Computed values

## clean Ru(0001), reaction HfCl4 → HfCl3* + Cl* at a full inhibitor layer of ethanethiol (bound by EtSH → C2H5S* + ½ H2; 6.3 per nm²), 1.57 nm² supercell, gas pressure 10 Pa
transition-state theory on r2SCAN+rVV10 results
remark: not checked against measurements; a higher saddle may lie on the way; from a constrained structure, not a true saddle; the inhibitors move aside, over an unknown barrier; with estimated vibrations
log10 of the frequency factor for reaction of the adsorbed molecule in s⁻¹ at 250 °C: 12.0
common logarithm of the forward reaction rate coefficient (per second, from the adsorbed state) at 250 °C: -16.9

## amorphous SiO$_{2}$ with 4.1 OH/nm², reaction O-[C3H9Si]* + ZnEt2 → O-ZnEt* + [C3H9Si]Et (ZnEt2 = diethylzinc) at a full inhibitor layer of (dimethylamino)trimethylsilane (bound by SiMe3(NMe2) + H* → SiC3H9* + C2H7N; 2.8 per nm²), less one molecule per cell,, 1.45 nm² supercell, gas pressure 10 Pa
transition-state theory on r2SCAN+rVV10 results
remark: not checked against measurements; one patch of a glass that a learned potential made; the slab has a lower form; with estimated vibrations
log10 of the frequency factor for reaction of the adsorbed molecule in s⁻¹ at 250 °C: 12.2
common logarithm of the forward reaction rate coefficient (per second, from the adsorbed state) at 250 °C: -8.6

## amorphous HfO$_{2}$ with 6.7 OH/nm², reaction Ru(tmm)(CO)3 → Ru(tmm)(CO)2* + CO (Ru(tmm)(CO)3 = tricarbonyl(trimethylenemethane)ruthenium) at a full inhibitor layer of acetic acid (bound by AcOH + OH* → C2H3O2* + H2O; 6.7 per nm²), 1.19 nm² supercell, gas pressure 10 Pa
transition-state theory on r2SCAN+rVV10 results
remark: not checked against measurements; a structure isn't fully relaxed; a surface atom is drawn up, over an unknown barrier; from a constrained structure, not a true saddle; one patch of a glass that a learned potential made; other bonds change too; with estimated vibrations
log10 of the frequency factor for reaction of the adsorbed molecule in s⁻¹ at 250 °C: 13.2
common logarithm of the forward reaction rate coefficient (per second, from the adsorbed state) at 250 °C: -31.2

## amorphous Al$_{2}$O$_{3}$ with 7.2 OH/nm², reaction Mo(C6H6)2 → Mo(C6H6)* + C6H6 at a full inhibitor layer of acetylacetone (enol) (bound by Hacac + OH* → C5H7O2* + H2O; 3.6 per nm²), 1.11 nm² supercell, gas pressure 10 Pa
transition-state theory on r2SCAN+rVV10 results
remark: not checked against measurements; a higher saddle may lie on the way; from a constrained structure, not a true saddle; one patch of a glass that a learned potential made; the slab has a lower form; with estimated vibrations
log10 of the frequency factor for reaction of the adsorbed molecule in s⁻¹ at 250 °C: 13.5
common logarithm of the forward reaction rate coefficient (per second, from the adsorbed state) at 250 °C: -31.6

## clean W(110), reaction [C3H7O]* + HfCp(NMe2)3 → NMe2* + [C3H7O]Hf(C5H5)(NMe2)2 (HfCp(NMe2)3 = (cyclopentadienyl)tris(dimethylamido)hafnium) at a full inhibitor layer of isopropanol (bound by iPrOH → C3H7O* + ½ H2; 4.0 per nm²), 1.48 nm² supercell, gas pressure 10 Pa
transition-state theory on r2SCAN+rVV10 results
remark: not checked against measurements; a structure isn't fully relaxed; an inhibitor lifts off the surface, over an unknown barrier; an upper limit; from a constrained structure, not a true saddle; the true top may be higher; with estimated vibrations
log10 of the frequency factor for reaction of the adsorbed molecule in s⁻¹ at 250 °C: 8.2
common logarithm of the forward reaction rate coefficient (per second, from the adsorbed state) at 250 °C: -15.8

## clean Mo(110), reaction [C6H17N2Si]* + Ru(EtCp)2 → EtCp* + [C6H17N2Si]Ru(EtCp)* (Ru(EtCp)2 = bis(ethylcyclopentadienyl)ruthenium) at a full inhibitor layer of bis(dimethylamino)dimethylsilane (bound by SiMe2(NMe2)2 → SiC6H17N2* + ½ H2; 2.0 per nm²), 1.54 nm² supercell, gas pressure 10 Pa
transition-state theory on r2SCAN+rVV10 results
remark: not checked against measurements; from a constrained structure, not a true saddle; with estimated vibrations
log10 of the frequency factor for reaction of the adsorbed molecule in s⁻¹ at 250 °C: 12.9
common logarithm of the forward reaction rate coefficient (per second, from the adsorbed state) at 250 °C: -35.8

## clean Cu(111), reaction nPrCOOH → C4H7O2* + H* (by C-H scission; nPrCOOH = butanoic acid), 0.88 nm² supercell, gas pressure 10 Pa
transition-state theory on r2SCAN+rVV10 results
remark: this method missed its lab check on sticking probabilities; with estimated vibrations
log10 of the frequency factor for reaction of the adsorbed molecule in s⁻¹ at 250 °C: 12.8
common logarithm of the forward reaction rate coefficient (per second, from the adsorbed state) at 250 °C: 2.0

## bare TiN(100) surface, reaction [C2H3O2]* + Ru(EtCp)2 → EtCp* + [C2H3O2]Ru(EtCp)* (Ru(EtCp)2 = bis(ethylcyclopentadienyl)ruthenium) at a full inhibitor layer of acetic acid (bound by AcOH → C2H3O2* + ½ H2; 5.6 per nm²), 1.78 nm² supercell, gas pressure 10 Pa
transition-state theory on r2SCAN+rVV10 results
remark: not checked against measurements; from a constrained structure, not a true saddle; with estimated vibrations
log10 of the frequency factor for reaction of the adsorbed molecule in s⁻¹ at 250 °C: 13.5
common logarithm of the forward reaction rate coefficient (per second, from the adsorbed state) at 250 °C: -33.3

## Si0.5Ge0.5(100)-(2×1), with one Cl on each dimer atom, reaction SiHCl3 → SiHCl2* + Cl* (opening one of the surface's Si-Ge bonds), 1.22 nm² cell, gas at 10 Pa
transition-state theory on r2SCAN+rVV10 results
remark: this method missed its lab check on sticking probabilities; a lower path may exist; one random arrangement of the alloy; with estimated vibrations
log10 of the frequency factor for reaction of the adsorbed molecule in s⁻¹ at 250 °C: 11.6
common logarithm of the forward reaction rate coefficient (per second, from the adsorbed state) at 250 °C: -14.6

## clean Pt(111), reaction Ru(tmm)(CO)3 → Ru(tmm)(CO)2* + CO* (Ru(tmm)(CO)3 = tricarbonyl(trimethylenemethane)ruthenium) at a full inhibitor layer of butanethiol (bound by BuSH → C4H9S* + ½ H2; 5.4 per nm²), less one molecule per cell,, 1.67 nm² supercell, gas pressure 10 Pa
transition-state theory on r2SCAN+rVV10 results
remark: not checked against measurements; a higher saddle may lie on the way; from a constrained structure, not a true saddle; with estimated vibrations
log10 of the frequency factor for reaction of the adsorbed molecule in s⁻¹ at 250 °C: 11.8
common logarithm of the forward reaction rate coefficient (per second, from the adsorbed state) at 250 °C: 6.7

## amorphous TiO$_{2}$ with 4.1 OH/nm², reaction O-[C4H12NSi]* + Hf(NMe2)4 → O-Hf(NMe2)3* + [C4H12NSi]NMe2* (Hf(NMe2)4 = tetrakis(dimethylamido)hafnium) at a full inhibitor layer of bis(dimethylamino)dimethylsilane (bound by SiMe2(NMe2)2 + H* → SiC4H12N* + C2H7N; 2.0 per nm²), 1.46 nm² supercell, gas pressure 10 Pa
transition-state theory on r2SCAN+rVV10 results
remark: not checked against measurements; from a constrained structure, not a true saddle; one patch of a glass that a learned potential made; the true top may be higher; with estimated vibrations
log10 of the frequency factor for reaction of the adsorbed molecule in s⁻¹ at 250 °C: 9.2
common logarithm of the forward reaction rate coefficient (per second, from the adsorbed state) at 250 °C: -0.3

## Cu$_{2}$O(100) slab with 5.6 bridge-bonded OH per nm² (native Cu oxide model), reaction O-[C3H9Si]* + Ru(EtCp)2 → O-Ru(EtCp)* + [C3H9Si]EtCp (Ru(EtCp)2 = bis(ethylcyclopentadienyl)ruthenium) at a full inhibitor layer of (dimethylamino)trimethylsilane (bound by SiMe3(NMe2) + H* → SiC3H9* + C2H7N; 2.8 per nm²), 1.43 nm² supercell, gas pressure 10 Pa
transition-state theory on r2SCAN+rVV10 results
remark: not checked against measurements; from a constrained structure, not a true saddle; with estimated vibrations
log10 of the frequency factor for reaction of the adsorbed molecule in s⁻¹ at 250 °C: 14.0
common logarithm of the forward reaction rate coefficient (per second, from the adsorbed state) at 250 °C: -39.2

## amorphous Si$_{3}$N$_{4}$, surface groups: 4.3 NH$_{2}$/nm² + 4.3 NH/nm², reaction N-H* + Ru(tmm)(CO)3 → N-Ru(CO)3(tmm·H)* (Ru(tmm)(CO)3 = tricarbonyl(trimethylenemethane)ruthenium) at a full inhibitor layer of butyltrihydroxysilane (bound by Si(nBu)(OH)3 + NH2* → SiC4H11O3* + NH3; 3.4 per nm²), less one molecule per cell,, 1.16 nm² supercell, gas pressure 10 Pa
transition-state theory on r2SCAN+rVV10 results
remark: not checked against measurements; its edge-sharing tetrahedra may be unusually reactive; one patch of a glass that a learned potential made; the reference layer relaxed to a lower form; the slab has a lower form; with estimated vibrations
log10 of the frequency factor for reaction of the adsorbed molecule in s⁻¹ at 250 °C: 13.2
common logarithm of the forward reaction rate coefficient (per second, from the adsorbed state) at 250 °C: -5.5